Q: What does rev-vdW-DF2 give for the band of the antisymmetric C-H stretch of CH3 bonded to C (mixed with the antisymmetric C-H stretch of CH2 bonded to C and Zn; the lower in wavenumber of 2 such; 3 modes per cell) at the reacting site after the step ZnEt2 → ZnEt* + Et* on p(2×2)-O on Ru(0001) at a quarter monolayer in hcp hollows (1.0 nm² cell) (remark: such values missed their lab check in r2SCAN+rVV10; the product may have lower forms)?
A: The harmonic wavenumber (intensity-weighted mean) is 2968 cm-1.

Q: What does DFT (PBEsol) give for the band of the skeletal bend at N bonded to two Au and two C (mixed with the rock of CH3 bonded to N; the higher in wavenumber of 2 such; one mode per cell) at the reacting site after the step SiMe3(NMe2) → SiMe3* + NMe2* on bare Au(111) surface (1.2 nm² cell) (remark: such values missed their lab check in r2SCAN+rVV10; the real surface's full reconstruction is left out; the product may have lower forms)?
A: The harmonic wavenumber is 466 cm-1.

Q: What does RPBE at r2SCAN's lattice give for the complex formed by a carbon vacancy and a silicon antisite on the carbon site in 4H-SiC (4H polytype, charge +1, C1 symmetry, local vibrational mode: the highest of 2, in a phonon gap) (remark: its lab check passed, but had no case like this)?
A: The harmonic wavenumber is 647 cm-1.

Q: What does rev-vdW-DF2 give for the band of the Si-O stretch of O bonded to Ru and Si (mixed with the Si-O stretch of OH bonded to Si; one mode per cell) at the reacting site before the step O-H* + O-Ru(EtCp)* → (O)2Ru* + EtCpH (earlier: Ru(EtCp)(dmpd) binds at O-H and loses dmpd as Hdmpd; dmpd = 2,4-dimethylpentadienyl) on amorphous SiO$_2$ surface carrying 4.1 × 10¹⁴ OH/cm² (1.5 nm² cell) (remark: such values missed their lab check in r2SCAN+rVV10; one small patch, and a learned potential made the glass)?
A: The harmonic wavenumber is 974 cm-1.

Q: What does HSE06 at r2SCAN's lattice give for the complex formed by nitrogen on the oxygen site and indium on the zinc site in zincite (ZnO) (charge 0, C3v symmetry, local vibrational mode: the highest of 2, mainly a stretch of In-N) (remark: its lab check passed, but had no case like this)?
A: The harmonic wavenumber is 666 cm-1.

Task: estimate the r2SCAN+rVV10 result for the band of the wag of BH2 bonded to Si (one mode per cell) at the reacting site after the step BH3(g) → BH2* + H* (at the two atoms of one dimer (bare Si and bare Si)) on 2×1 reconstruction of clean Si$_{0.5}$Ge$_{0.5}$(001) (2.5 nm² cell) (remark: the product may have lower forms).
Answer: harmonic wavenumber 856 cm-1 and harmonic wavenumber with D in place of H 663 cm-1

Q: What does DFT (PBEsol) give for the band of the C-H stretch of CH3 bonded to C (mixed with the C-H stretch of CH2 bonded to C and Ga; one mode per cell) at the reacting site after the step O-H* + GaEt3 → O-GaEt2* + C2H6 on hydroxylated monoclinic HfO2(-111), with 2.3 terminal OH and 2.3 bridging OH per nm² (1.3 nm² cell) (remark: such values missed their lab check in r2SCAN+rVV10; the product may have lower forms)?
A: The harmonic wavenumber is 2976 cm-1.

Q: What does PBEsol at r2SCAN's lattice give for the complex formed by an oxygen self-interstitial and silicon on the indium site in bixbyite In$_2$O$_3$ (charge -1, C1 symmetry, local vibrational mode: the highest of 6 found about its light atoms, mainly a stretch of Si-O) (remark: its lab check passed, but had no case like this; further local modes may be missing)?
A: The harmonic wavenumber is 929 cm-1.

Task: estimate the r2SCAN+rVV10 result for the band of the rock of CH3 bonded to N (mixed with the antisymmetric N-C stretch of CH3 bonded to N; the 3rd highest in wavenumber of 3 such; 6 modes per cell) at the reacting site after the step S-H* + Hf(NMe2)4 → S-Hf(NMe2)3* + HNMe2 on Ge(100)-(2×1), with one SH and one H on each dimer, and every SH on the same side of the row (1.3 nm² cell) (remark: the product may have lower forms).
Answer: harmonic wavenumber (intensity-weighted mean) 1084 cm-1 and harmonic wavenumber with D in place of H 833 cm-1

Q: What does rev-vdW-DF2 give for the band of the Ga-O stretch of O bonded to Ga, Hf, In and Zn (mixed with the Zn-O stretch of O bonded to Ga, Hf, In and Zn; one mode per cell) at the reacting site after the step O-HfCl3* + H2O → O-HfCl2(OH)* + HCl (earlier: HfCl4 binds at O-H and loses Cl as HCl) on amorphous InGaZnO4 with 6.9 OH per nm² (1.2 nm² cell) (remark: such values missed their lab check in r2SCAN+rVV10; one small patch, and a learned potential made the glass; other bonds also changed, which the equation doesn't show; the product may have lower forms)?
A: The harmonic wavenumber is 584 cm-1.

Task: estimate the r2SCAN meta-GGA result for Al on Ga's site next to interstitial Be in wurtzite GaN (P63mc) (charge +2, Cs symmetry, local vibrational mode: the 2nd highest of 10 found about its light atoms) (remark: further local modes may be missing).
Answer: harmonic wavenumber 826 cm-1

Task: estimate the PBEsol at r2SCAN's lattice result for the complex formed by the hydrogen interstitial and aluminum on the zinc site in zinc-blende ZnSe (charge 0, C3v symmetry, local vibrational mode: the 3rd highest of 3, 2-fold degenerate).
Answer: harmonic wavenumber (64-site cell, one k-point) 340 cm-1